Computed values

crystal; symmetry; case; functional; remark; result; observed
HfMnIrSn; F-43m; -; BLYP; -; frequency of the lowest Γ-point optical mode (negative values denote imaginary frequencies) 134.8 cm-1; -
Cr4PtRh; F-43m, No. 216; -; PET-OMat-S (machine-learned potential); -; frequency of the lowest Γ-point optical mode (negative values denote imaginary frequencies) 134.0 cm-1; -
AlRu2Ti3; P4/mmm, No. 123; -; hybrid DFT (HSE06); -; frequency of the lowest Γ-point optical mode (negative values denote imaginary frequencies) 129.0 cm-1; -
DyCu2Pb2; I4/mmm; -; PET-OMat-S (machine-learned potential); -; frequency of the lowest Γ-point optical mode (negative values denote imaginary frequencies) -52.35 cm-1; -
CaF6LuNa; P3, No. 143; -; PET-MAD-S 1.6 (machine-learned potential); -; frequency of the lowest Γ-point optical mode (negative values denote imaginary frequencies) 62.41 cm-1; -
Nb2MnPd9; P4/mmm; -; PET-OMat-S (machine-learned potential); -; frequency of the lowest Γ-point optical mode (negative values denote imaginary frequencies) 72.58 cm-1; -
CMoV2; Cmcm, No. 63; -; MACE-MPA-0 (machine-learned potential); -; frequency of the lowest Γ-point optical mode (negative values denote imaginary frequencies) 120.6 cm-1; -
BiPSiZn; Cc, No. 9; -; MACE-MPA-0 (machine-learned potential); -; frequency of the lowest Γ-point optical mode (negative values denote imaginary frequencies) 48.90 cm-1; -
BeHgZn3S5; Imm2; -; PET-OMAD-S (machine-learned potential); -; frequency of the lowest Γ-point optical mode (negative values denote imaginary frequencies) 27.44 cm-1; -
N2OTaY; P4mm, No. 99; -; BEEF-vdW; -; frequency of the lowest Γ-point optical mode (negative values denote imaginary frequencies) 86.65 cm-1; -
CdGeO3; R-3c; -; MACE-MPA-0 (machine-learned potential); -; frequency of the lowest Γ-point optical mode (negative values denote imaginary frequencies) 35.75 cm-1; -
α-O7Si2Y2; P-1, No. 2; +0.5% uniaxial strain along [001]; DFT (r2SCAN); -; "frequency of the lowest Γ-point optical mode (negative values denote imaginary frequencies) 54.06 cm-1; relative permittivity εr (electronic contribution, averaged over directions) 3.284; directionally averaged long-wavelength refractive index 1.812"; unstrained O7Si2Y2 (phase not stated): refractive index 1.738 (at 589 nm, middle principal value)
Au4InSbSn2; I4/mmm, No. 139; -; DFT (PBEsol); -; frequency of the lowest Γ-point optical mode (negative values denote imaginary frequencies) 21.13 cm-1; -
BaLa5Te8; I-4, No. 82; -; DFT (PBEsol); -; frequency of the lowest Γ-point optical mode (negative values denote imaginary frequencies) 66.03 cm-1; -
PuAl2; P6/mmm; -; SevenNet-l3i5 (machine-learned potential); not the ground state; frequency of the lowest Γ-point optical mode (negative values denote imaginary frequencies) 75.62 cm-1; -
Hf3TiFe4; P4/mmm; -; DFT (PBEsol); -; frequency of the lowest Γ-point optical mode (negative values denote imaginary frequencies) 56.95 cm-1; -